Calculated properties

Q: What does DFT-PBEsol give for Zr3MnIn6 (Pm)?
A: The net magnetic moment μ is 0.31 μ_B/atom.

Q: What does DFT-PBEsol give for LiSn7Se8 (Fmmm) (close pair)?
A: The calculated gap between the highest occupied and lowest unoccupied levels is 0.000 eV.

Q: What does optB88-vdW give for cubic Ca-La-Co compound CaLaCo4 (F-43m)?
A: The density of states N(E) averaged over approximately EF ± 0.4 eV is 1.386 states/eV per atom, the spin polarization around the Fermi energy is -51.89 % and the highest spin moment of any atom is 0.979 Bohr magnetons.

Task: estimate the DFT-r2SCAN result for substitutional strontium on the cesium site in tetragonal cesium palladium hydride (Cs2PdH2) (I4/mmm) (1 out of 10).
Answer: unit-cell parameter a 4.436 Å, c-axis length 13.28 Å, avg. dopant–NN distance (5 neighbors) 2.679 Å and relative change in volume per atom -3.255 %

Task: estimate the MACE-MPA-0 (machine-learned potential) result for a neutral Xe interstitial in RbNaCuAs (P21/m) (32-atom cell, from the pure elements) (remark: doubtful: it relaxed to a cell whose proportions differ from the given one's by over 8%).
Answer: defect formation energy -0.15 eV

Task: estimate the AK13 result for Ta2VO6 (C2/m).
Answer: calculated VBM–CBM gap 1.41 eV

Task: estimate the DFT (LDA) result for an atomically thin sheet of rhombohedral indium aluminum selenide (InAlSe3) (R3m) (1-layer).
Answer: effective mass of electrons 0.17 m0

Q: What does GAM give for a neutral niobium-on-tantalum antisite (next to 8 Nb) in tetragonal ordered Ta0.6Nb0.4 (I4/mmm) (periodic cell with 25 atoms)?
A: The density of states N(E) averaged over approximately EF ± 0.4 eV is 1.373 states/eV per atom.

Task: estimate the DFT-PBEsol result for a neutral hafnium-on-titanium antisite in hexagonal ordered Hf0.5Ti0.5N (P63/mmc) (periodic cell with 32 atoms).
Answer: density of states N(E) averaged over approximately EF ± 0.4 eV 0.150 states/eV per atom

Q: What does DFT-r2SCAN give for a neutral manganese-on-cobalt antisite in tetragonal Mn-Co-Al compound Mn3Co4Al (I4/mmm) (32-atom host supercell, chemical potentials taken from the elemental phases)?
A: The defect formation energy is 0.99 eV.

Q: What does DFT-r2SCAN give for Cu substituting for Ir in IrB (Cmcm) (1 in 16)?
A: The energy of substitution is 2.48 eV.

Q: What does PET-OMAD-S (machine-learned potential) give for monoclinic cesium copper titanium selenide (CsCuTiSe3) (P21/m)?
A: The bulk modulus B0 is 34 GPa.

Task: estimate the DFT-PBEsol result for a neutral lanthanum vacancy (9-fold site) in tetragonal lanthanum tin phosphide (La8Sn5P) (I-4) (periodic cell with 28 atoms).
Answer: density of states N(E) averaged over approximately EF ± 0.4 eV 0.741 states/eV per atom

Q: What does rVV10 give for trigonal Pt3S5Se5Zr2 (P3m1) (remark: doubtful: the average over energy may be far from the value at the Fermi level itself, and can even change the other way)?
A: The density of states N(E) averaged over approximately EF ± 0.4 eV is 0.161 states/eV per atom.

Task: estimate the DFT-HSE06 result for the (11-20) surface of SnHgS2 (R-3m) (5.4 Å film).
Answer: calculated direct band gap 1.561 eV

Q: What does PET-OMAD-S (machine-learned potential) give for a neutral tin vacancy (8-fold site) in orthorhombic Pt-Sn compound Pt3Sn2 (Cmcm) (Pt-rich case, periodic cell with 30 atoms)?
A: The defect formation energy is 1.65 eV.

Task: estimate the DFT-r2SCAN result for monoclinic Pt-Ag compound Pt2Ag (P2/m).
Answer: calculated VBM–CBM gap 0.00 eV

Q: What does DFT-HSE06 give for the (001) surface of BaTeSe2 (C2/c) (3.6 Å film)?
A: The electron affinity is 3.09 eV.

Task: estimate the DFT-r2SCAN result for substitutional niobium on the yttrium site in A-type yttrium sesquioxide (1 out of 18) (remark: doubtful).
Answer: highest spin moment of any atom 1.143 Bohr magnetons

Task: estimate the AM05 result for substitutional arsenic on the oxygen site (6-fold site) in monoclinic cesium calcium cadmium oxide (Cs2CaCd2O4) (C2/m) (1 out of 12) (remark: doubtful: it includes the strain energy of another functional's geometry).
Answer: energy of substitution 4.30 eV

Q: What does vdW-DF give for rhombohedral C3OSc8 (R-3m)?
A: The density of states N(E) averaged over approximately EF ± 0.4 eV is 0.691 states/eV per atom.

Task: estimate the DFT (LDA) result for a (10-11) slab of rhombohedral yttrium palladium boride (Y2Pd6B) (R-3m) (9.7 Å thin film).
Answer: calculated VBM–CBM gap 0.00 eV

Task: estimate the PET-OMat-S+D3(BJ) (machine-learned potential) result for a neutral aluminum vacancy (next to 1 P and 3 Sb) in monoclinic Al2In3P4Sb (Cm) (30-atom host supercell, chemical potentials taken from the elemental phases).
Answer: defect formation energy 2.06 eV

Task: estimate the DFT-PBEsol result for a (11-20) slab of rhombohedral chromium titanium zirconium nitride (CrTi2ZrN4) (R3m) (7.6 Å thin film).
Answer: density of states N(E) averaged over approximately EF ± 0.2 eV 0.474 states/eV per atom and spin polarization around the Fermi energy 2.67 %

Q: What does DFT-HSE06 give for the (101) surface of Ta4FeZn (P4/mcc) (7.8 Å film)?
A: The density of states N(E) averaged over approximately EF ± 0.2 eV is 0.709 states/eV per atom.

Q: What does DFT-PBEsol give for orthorhombic V-W-Mo compound V3W2Mo3 (Immm) (remark: without LO-TO splitting)?
A: The highest optical phonon frequency at Γ is 293 1/cm.

Q: What does r²SCAN+rVV10 give for a (1 1 0) slab of monoclinic V-W-Cr compound V3W6Cr2 (C2/m) (12.7 Å thin film)?
A: The density of states N(E) averaged over approximately EF ± 0.2 eV is 0.630 states/eV per atom.

Task: estimate the DFT-PBEsol result for a (001) film of Sc2Zr2N3 (about 11 Å thick (on the ordered crystal's own axes), with Ti for the outermost Zr).
Answer: net magnetic moment μ 0.18 μ_B/atom

Q: What does PET-OMAD-S (machine-learned potential) give for monoclinic Bi2In4Li2SSe3 (C2)?
A: The E_f is -0.50 eV per atom.

Task: estimate the DFT-HSE06 result for a (10-10) slab of rhombohedral BrEu2P (R-3m) (4.9 Å thin film).
Answer: highest spin moment of any atom 6.945 Bohr magnetons

Q: What does DFT-HSE06 give for rhombohedral beryllium mercury zinc sulfide (BeHgZn2S4) (R3m)?
A: The calculated direct band gap is 2.092 eV.

Task: estimate the r²SCAN+SOC result for a (0 1 0) slab of orthorhombic Rh-Cu-Zn compound Rh3CuZn2 (Cmmm) (18.9 Å thin film).
Answer: electron work function 4.93 eV